Computed values

DFT-HSE06 predicts that the (11-20) surface of YCuSi [P63/mmc] (4.1 Å film) has an ionization energy of 3.90 eV.